Simulation summary

vdW-DF2 gives Zr(NMe2)4 adsorbed on bare W(110) (intact molecule, surface coverage 0.88 nm^-2) (remark: at best metastable, as a reacted form is lower in r2SCAN+rVV10) a shortest bond from adsorbate N to surface W of 2.42 Å.